Calculated properties

GGA-PBEsol gives TaNbMn [Imma] (spin-restricted) a length of lattice vector a of 5.122 Å, a b lattice parameter of 5.296 Å, a lattice constant c of 6.831 Å, a theoretical density of 11.79 g/cm^3 and a mean NN distance of 2.607 Å. HISS predicts that C$_4$H$_5$N$_3$O$_5$ [P$\bar{1}$] has a theoretical direct band gap of 4.092 eV. GGA-PBEsol gives PbMoSe$_4$ [P$\bar{1}$] (remark: without LO-TO splitting) an ω$_{max}$(Γ) of 317 cm^-1. SevenNet-l3i5 (machine-learned potential) predicts that NaAlCr2O8 [C2/m] has an average volume per atom of 13.6 A^3/atom. r2SCAN-L predicts that TiTa$_4$Re$_5$ [P4/mmm] (lattice parameters set to TiTa$_4$Mn$_5$ values) has a theoretical bandgap of 0.00 eV. r²SCAN predicts that Pb2H3Br [P-3m1] has a wavenumber of the lowest-lying optical phonon at the Brillouin zone centre (negative if imaginary) of -599.4 cm^-1. LDA predicts that ordered Cd$_{0.75}$Hg$_{0.25}$S [Pm$\bar{3}$m] has an average volume per atom of 19.6 A^3/atom. PET-MAD-S 1.6 (machine-learned potential) gives Mg$_5$BeSSe$_5$ [R3] an E$_f$ of -1.40 eV atom⁻¹.